Computed values

1. the reaction MoH2(cyclo[CCHCHCHCH])(Cp)* → MoH2(Cp)* + cyclo[CCHCHCHCH]* on Mo(321): optB88-vdW//rev-vdW-DF2 (remark: the same calculation in rev-vdW-DF2 missed its lab check) activation energy (Ea) relative to the adsorbed reactant state 0.44 eV
2. Mo(PF3)3(a) → Mo(PF3)2(a) + PF3(a) at the Si-terminated Mo3Si(110) surface: r2SCAN+rVV10//rev-vdW-DF2 (remark: the same calculation in rev-vdW-DF2 missed its lab check) activation energy (Ea) relative to the adsorbed reactant state 1.48 eV
3. reaction Ni(tmeda)* → Ni(CH3N(CH2)CH2CH2N(CH3)CH3)* + H* on Al/Ni-terminated NiAl(110), tmeda: tetramethylethylenediamine: optB88-vdW//rev-vdW-DF2 (remark: the same calculation in rev-vdW-DF2 missed its lab check; the barrier may be too low, as DFT didn't follow the whole path) activation energy (Ea) relative to the adsorbed reactant state 1.05 eV
4. the reaction SiHF2* → SiF2* + H* on Ni/Si-terminated NiSi(010) (axes b < a < c): RPBE//rev-vdW-DF2 activation energy (Ea) relative to the adsorbed reactant state 0.30 eV
5. SiF3N(CH3)2(a) → N(CH3)2(a) + SiF3(a) at the Si-terminated NiSi2(111) surface: RPBE//rev-vdW-DF2 (remark: the reactant is unbound in this method, so this means little) activation energy (Ea) relative to the adsorbed reactant state 1.14 eV
6. surface reaction CH3NC(CH2)NCH2_ads → CH3NC(CH2)NCH_ads + H_ads on single-crystal Ru(10-11): optB88-vdW//rev-vdW-DF2 (remark: the same calculation in rev-vdW-DF2 missed its lab check) activation energy (Ea) relative to the adsorbed reactant state 0.56 eV
7. surface reaction Mo(H2O)(NH2)(ads) → Mo(NH2)(ads) + H2O(ads) on Mo/N-terminated β-Mo2N(001): RPBE//rev-vdW-DF2 (remark: the saddle is mainly another motion than the bond's breaking) activation energy (Ea) relative to the adsorbed reactant state 0.77 eV
8. cleavage of hydrogen from surface-bound CH3CH2C, with CH3CHC and H both staying adsorbed, on TaSi2(10-12) terminated by silicon: optB88-vdW//rev-vdW-DF2 (remark: the same calculation in rev-vdW-DF2 missed its lab check) activation energy (Ea) relative to the adsorbed reactant state 0.82 eV
9. CH3CCH2(ads) → CH3CCH(ads) + H(ads) on Al-terminated θ-phase CuAl2(001): r2SCAN+rVV10//rev-vdW-DF2 (remark: the same calculation in rev-vdW-DF2 missed its lab check) activation energy (Ea) relative to the adsorbed reactant state 1.22 eV
10. reaction TiHCpCl2* → TiCpCl2* + H* on Al-terminated Al3Ti(110): rev-vdW-DF2 (remark: this method missed its lab check) activation energy (Ea) relative to the adsorbed reactant state 0.54 eV
11. the reaction RhCp(CO)2* → Rh(cyclo[CCHCHCHCH])(CO)2* + H* on Rh(111) precovered with 1.3 (Cp) per nm², 1.57 nm² cell: r2SCAN+rVV10//rev-vdW-DF2 (remark: the same calculation in rev-vdW-DF2 missed its lab check on clean surfaces' barriers; it may split as it lands; the barrier may be too high, as the path starts above the reactants' lowest state; the slab's lower magnetic state isn't used) activation energy (Ea) relative to the adsorbed reactant state 0.55 eV
12. the reaction Ta(NH3)Cl2* → Ta(HCl)(NH2)Cl* on N-terminated ε-TaN(10-11): rev-vdW-DF2 (remark: this method missed its lab check; further bonds break past the saddle) activation energy (Ea) relative to the adsorbed reactant state 1.91 eV
13. surface reaction SiI2(CH3)2_ads → SiI(CH3)2_ads + I_ads on single-crystal Cu(111): r2SCAN+rVV10//rev-vdW-DF2 (remark: the same calculation in rev-vdW-DF2 missed its lab check) activation energy (Ea) relative to the adsorbed reactant state 0.42 eV, saddle-point energy with respect to the gaseous reactant -0.56 eV
14. Al(CH3CH(CH3)O)Cl2* → Al(CH3CH(CH3)O)Cl* + Cl* on the Al-terminated γ-TiAl(110) surface: r2SCAN+rVV10//rev-vdW-DF2 (remark: the same calculation in rev-vdW-DF2 missed its lab check; the slab's lower magnetic state isn't used) activation energy (Ea) relative to the adsorbed reactant state 0.34 eV, saddle-point energy with respect to the gaseous reactant -2.45 eV
15. the reaction SiH2CH3* → SiHCH3* + H* on W(110): RPBE//rev-vdW-DF2 activation energy (Ea) relative to the adsorbed reactant state 0.04 eV
16. reaction Ir(acac)(CO)2* → Ir(acac)(CO)* + CO* on Al/Ir-terminated IrAl(110), acac: acetylacetonate: rev-vdW-DF2 (remark: this method missed its lab check) activation energy (Ea) relative to the adsorbed reactant state 0.53 eV, saddle-point energy with respect to the gaseous reactant -2.19 eV
17. the reaction Me-amd* → CH3NC(CH3)NCH2* + H* on Ru/Si-terminated CsCl-type RuSi(110), Me-amd: N,N'-dimethylacetamidinate: r2SCAN+rVV10//rev-vdW-DF2 (remark: the same calculation in rev-vdW-DF2 missed its lab check) activation energy (Ea) relative to the adsorbed reactant state 1.07 eV
18. dissociation of cyclo[CH2CH2CH2CH2CH]* into cyclo[CH2CH2CH2CHCH]* and H* on the Ni-terminated (100) slab of δ-Ni2Si (b < a < c): rev-vdW-DF2 (remark: this method missed its lab check) activation energy (Ea) relative to the adsorbed reactant state 0.06 eV
19. surface reaction N2O_ads → N2_ads + O_ads on single-crystal Ni(111): r2SCAN+rVV10//rev-vdW-DF2 (remark: the same calculation in rev-vdW-DF2 missed its lab check) activation energy (Ea) relative to the adsorbed reactant state 0.01 eV, saddle-point energy with respect to the gaseous reactant -0.95 eV
20. CH2C(O)CC(CH)O(a) → CH2C(O)CCO(a) + CH(a) on the iridium (211) surface: r2SCAN+rVV10//rev-vdW-DF2 (remark: the same calculation in rev-vdW-DF2 missed its lab check) activation energy (Ea) relative to the adsorbed reactant state 1.38 eV
21. the reaction CpH* → (Cp)* + H* on Si-terminated CoSi2(111): RPBE//rev-vdW-DF2 (remark: the reactant is unbound in this method, so this means little) activation energy (Ea) relative to the adsorbed reactant state 0.71 eV
22. bond scission in CH3CH2CH2* yielding CH3CH2CH* + H* on hexagonal MoSi2(10-11) terminated by Si atoms: r2SCAN+rVV10//rev-vdW-DF2 (remark: the same calculation in rev-vdW-DF2 missed its lab check) activation energy (Ea) relative to the adsorbed reactant state 0.82 eV
23. SiH2CH3* dissociation into CH3* + SiH2* on ScSi(010) with a mixed Sc/Si termination (c < a < b): RPBE//rev-vdW-DF2 (remark: the program warned about an electronic state) activation energy (Ea) relative to the adsorbed reactant state 0.98 eV
24. the reaction TiCl2* → TiCl* + Cl* on N/Ti-terminated TiN(100): RPBE//rev-vdW-DF2 (remark: the saddle has no imaginary mode on a rigid slab) activation energy (Ea) relative to the adsorbed reactant state 1.55 eV
25. reaction Rh(C2H4)(Cp)* → Rh(Cp)* + C2H4* on Si-terminated MnP-type RhSi(011) (axes b < a < c): RPBE//rev-vdW-DF2 activation energy (Ea) relative to the adsorbed reactant state 0.38 eV
26. CH3C(CH)CH2(a) → CH3C(CH)CH(a) + H(a) on Al3Sc(111)-Al/Sc: rev-vdW-DF2 (remark: this method missed its lab check) activation energy (Ea) relative to the adsorbed reactant state 0.47 eV
27. the reaction SiH2SiH2* → 2 SiH2* on Si-terminated C54-TiSi2(111): r2SCAN+rVV10//rev-vdW-DF2 (remark: the same calculation in rev-vdW-DF2 missed its lab check; the saddle has no imaginary mode on a rigid slab) activation energy (Ea) relative to the adsorbed reactant state 0.31 eV